crystal  symmetry  system  method  remark  highest Γ-point phonon frequency [cm-1]  measured
rutile TiO2  P4_2/mnm  external pressure of 2.5 GPa  DFT-HSE06  without LO-TO splitting  841  TiO2 (rutile, P42/mnm) at ambient pressure: highest zone-centre phonon 826 cm⁻¹ (Raman-active B2g mode)